First-principles data

Q: What does r2SCAN give for K2NdAs5O15 in Cc?
A: The volume is 15.6 Å³ per atom.

Task: estimate the r2SCAN result for an Ag₂PbS₃(011) slab in P2₁/c.
Answer: surface energy 0.12 J/m²

Q: What does DD-r2SCANH give for K3AlO3 in C2/m?
A: The computed band gap is 6.77 eV.

Task: estimate the r2SCAN result for an InAl₇N₈(021) slab in Cm.
Answer: surface energy 2.16 J/m²